Simulation summary

With PBEsol+D3, we obtain for In2PAs (space group R3m, #160) a volume of 27 Å³ per atom.
Calculations on In6AsSb5 (space group P3m1, #156) with DFT (PBEsol) yield a volume of 34 Å³ per atom.
With vdW-DF2, we obtain for Al3InN2As2 (space group P3m1, #156) (-0.5% biaxial strain in the (11-20) plane) a volume of 19 Å³ per atom.
Calculations on HgSbAs (space group P3m1) with rev-vdW-DF2 yield a volume of 28 Å³ per atom.